First-principles data

Crystal, Space group, System, Method, Remark, ¹¹⁵In isotropic hyperfine constant [MHz], Anisotropic ¹¹⁵In hyperfine interaction constant b (A∥ = a + 2b) [MHz]
bixbyite In2O3, Ia-3, "Os on In's site, charge +3, spin 1, on the In site with 6 O at a mean 2.19 Å, about C2 symmetry, nucleus: In with 6 O at 2.08 to 2.43 Å, 3.43 Å from the atom with the most spin, mean of 2 alike", r²SCAN on HSE06 geometries, the isotropic part lacks core polarization, 34.4, 1.52
zinc-blende InP, -, "carbon–phosphorus defect pair (C(P)–P(In)), charge 0, spin 1/2, about Cs symmetry, nucleus: In with 1 C at 2.32 Å and 3 P at 2.58 to 2.61 Å, 5.98 Å from the atom with the most spin", DD-PBE0 on HSE06 geometries, the isotropic part lacks core polarization, 321, 7.94